HSE12s+SOC predicts that monoclinic GaIn5P4Sb2 in Cm, monoclinic has a calculated largest spacing between adjacent energy levels near the Fermi level of 0.247 eV and a calculated energy of the lowest unoccupied state relative to the highest occupied state of 0.247 eV.
DFT (r2SCAN) gives cubic AlFeMnTi in F-43m, cubic (remark: doubtful) a density of states within about 0.4 eV of the Fermi energy of 0.563 states/eV per atom, a spin polarization P close to the Fermi level of -8.81 % and a largest local magnetic moment (spin contribution) of 3.338 μ_B.
DFT (r2SCAN) predicts that Na2CdSnS4 in I-4 has a unit-cell edge length a of 6.447 angstrom and a lattice parameter c of 10.29 angstrom.
DFT (PBEsol) predicts that tetragonal AlScAs2S8 in P-4, tetragonal (remark: doubtful) has a mh* (harmonic average over directions) of 1.862 m_0.